Hf$_{0.5}$Zr$_{0.5}$O$_{2}$:Nd (12.5 cat%) in the monoclinic P21/c phase with compensating V_O on 3.12% of sites, zero external stress, random alloy modelled by one Hf$_{14}$Zr$_{14}$Nd$_{4}$O$_{62}$ SQS; LDA (remark: not checked against measurements); energy relative to the polar Pca21 phase: -8.5 meV per formula unit